Formula & System & Method & Remark & Result \\
\hline
stack of MoSe2, MoSe2 and WSe2 (bottom to top) in AbA BcB AbA stacking & sites lettered from the bottom, anions in capitals, strained to a common lattice & LDA & not checked against measurements & spacing between the facing atomic planes of layers 1 and 2 (from the bottom) 3.039 Å; spacing between the facing atomic planes of layers 2 and 3 (from the bottom) 3.056 Å \\
3-layer stack of α-In2Se3 (fourfold side down) in AbBcA CbBaC AbBcA stacking & sites lettered from the bottom, anions in capitals & LDA & not checked against measurements; rough, as the gap is nearly or fully closed & spacing between the facing atomic planes of layers 1 and 2 (from the bottom) 2.826 Å; spacing between the facing atomic planes of layers 2 and 3 (from the bottom) 2.821 Å \\
a stack of MoS2, MoS2 and WS2 (bottom to top) in AbA BcB CbC stacking & sites lettered from the bottom, anions in capitals, strained to a common lattice & rev-vdW-DF2 & not checked against measurements & spacing between the facing atomic planes of layers 1 and 2 (from the bottom) 3.017 Å; spacing between the facing atomic planes of layers 2 and 3 (from the bottom) 3.050 Å \\
5-layer stack of BN in Ab Ba Cb Bc Cb stacking & sites lettered from the bottom, anions in capitals & optB86b-vdW & not checked against measurements & spacing between the facing atomic planes of layers 1 and 2 (from the bottom) 3.274 Å; spacing between the facing atomic planes of layers 2 and 3 (from the bottom) 3.247 Å; spacing between the facing atomic planes of layers 3 and 4 (from the bottom) 3.259 Å; spacing between the facing atomic planes of layers 4 and 5 (from the bottom) 3.270 Å \\
5L-WS$_{2}$ in the AbA BcB AbA BaB AcA configuration & sites lettered from the bottom, anions in capitals & optB86b-vdW & not checked against measurements & spacing between the facing atomic planes of layers 1 and 2 (from the bottom) 3.067 Å; spacing between the facing atomic planes of layers 2 and 3 (from the bottom) 3.066 Å; spacing between the facing atomic planes of layers 3 and 4 (from the bottom) 3.075 Å; spacing between the facing atomic planes of layers 4 and 5 (from the bottom) 3.068 Å \\
a 4-layer stack of MoS2 in AbA BaB AbA BaB stacking & sites lettered from the bottom, anions in capitals & LDA & not checked against measurements & spacing between the facing atomic planes of layers 1 and 2 (from the bottom) 2.926 Å; spacing between the facing atomic planes of layers 2 and 3 (from the bottom) 2.931 Å; spacing between the facing atomic planes of layers 3 and 4 (from the bottom) 2.926 Å \\
nanosheet of GaSe with 3 quadruple layers arranged as AbbA BccB CaaC & sites lettered from the bottom, anions in capitals & r²SCAN+rVV10 & - & spacing between the facing atomic planes of layers 1 and 2 (from the bottom) 3.309 Å; spacing between the facing atomic planes of layers 2 and 3 (from the bottom) 3.309 Å \\
4-layer stack of InSe in AbbA CaaC AbbA BccB stacking & sites lettered from the bottom, anions in capitals & rev-vdW-DF2 & not checked against measurements & spacing between the facing atomic planes of layers 1 and 2 (from the bottom) 3.014 Å; spacing between the facing atomic planes of layers 2 and 3 (from the bottom) 3.008 Å; spacing between the facing atomic planes of layers 3 and 4 (from the bottom) 3.012 Å \\
5-layer stack of WSe2 in AbA BcB CaC AcA CaC stacking & sites lettered from the bottom, anions in capitals & LDA & not checked against measurements & spacing between the facing atomic planes of layers 1 and 2 (from the bottom) 3.081 Å; spacing between the facing atomic planes of layers 2 and 3 (from the bottom) 3.088 Å; spacing between the facing atomic planes of layers 3 and 4 (from the bottom) 3.072 Å; spacing between the facing atomic planes of layers 4 and 5 (from the bottom) 3.066 Å \\
5-layer stack of GaS in AbbA BccB CaaC AbbA BccB stacking & sites lettered from the bottom, anions in capitals & rev-vdW-DF2 & not checked against measurements & spacing between the facing atomic planes of layers 1 and 2 (from the bottom) 3.128 Å; spacing between the facing atomic planes of layers 2 and 3 (from the bottom) 3.132 Å; spacing between the facing atomic planes of layers 3 and 4 (from the bottom) 3.132 Å; spacing between the facing atomic planes of layers 4 and 5 (from the bottom) 3.129 Å \\
3L MoSe$_{2}$ (AbA/BcB/AbA) & sites lettered from the bottom, anions in capitals & LDA & not checked against measurements & spacing between the facing atomic planes of layers 1 and 2 (from the bottom) 3.040 Å; spacing between the facing atomic planes of layers 2 and 3 (from the bottom) 3.040 Å \\
4-layer stack of H-MoTe2 in AbA BcB CaC AcA stacking & sites lettered from the bottom, anions in capitals & optB86b-vdW & not checked against measurements & spacing between the facing atomic planes of layers 1 and 2 (from the bottom) 3.446 Å; spacing between the facing atomic planes of layers 2 and 3 (from the bottom) 3.449 Å; spacing between the facing atomic planes of layers 3 and 4 (from the bottom) 3.404 Å \\
stack of α-In2Se3-type Ga2Se3 (fourfold side up), α-In2Se3-type Ga2Se3 (fourfold side up) and α-In2Se3-type Ga2Se3 (fourfold side down) (bottom to top) in AcBbA BaCcB CaAbC stacking & sites lettered from the bottom, anions in capitals & optB86b-vdW & not checked against measurements; rough, as the gap is nearly or fully closed & spacing between the facing atomic planes of layers 1 and 2 (from the bottom) 3.210 Å; spacing between the facing atomic planes of layers 2 and 3 (from the bottom) 3.210 Å \\